First-principles data

Formula  Space group  Method  Remark  Result
ordered CeTa1.5Nb1.5Se3S3  P-62m  r2SCAN  the magnetic order is undecided  largest atomic moment 1.03 μB; magnetisation 0.05 T
Ba7Mn4O15  P21/c  r2SCAN+U  -  largest atomic moment 2.52 μB; magnetisation 0.00 T; lead of parallel spins over the best other order -20 meV per magnetic atom
Li11Nb12O36  P1  r2SCAN  the magnetic order is undecided  largest atomic moment 0.75 μB; magnetisation 0.02 T; lead of parallel spins over the best other order 0.0 meV per magnetic atom
CaMn4O5  I4/m  r2SCAN+U  -  largest atomic moment 4.20 μB; magnetisation 0.00 T; lead of parallel spins over the best other order -50 meV per magnetic atom
Os3O8  Cmmm  r2SCAN  the magnetic order is undecided  largest atomic moment 0.23 μB; magnetisation 0.00 T; size of the spin polarisation at Fermi level 0.00 %; lead of parallel spins over the best other order -3 meV per magnetic atom
KTiSb  P4/nmm  r2SCAN  the magnetic order is undecided  largest atomic moment 1.48 μB; magnetisation 0.26 T; size of the spin polarisation at Fermi level 99 %; lead of parallel spins over the best other order 0.1 meV per magnetic atom
Sc2Zr  Cmcm  r2SCAN  the magnetic order is undecided  largest atomic moment 0.26 μB; magnetisation 0.10 T; size of the spin polarisation at Fermi level 31 %; lead of parallel spins over the best other order 0.0 meV per magnetic atom
Cs4BaP  P4/nmm  r2SCAN  the magnetic order is undecided  largest atomic moment 0.04 μB; magnetisation 0.01 T; size of the spin polarisation at Fermi level 11 %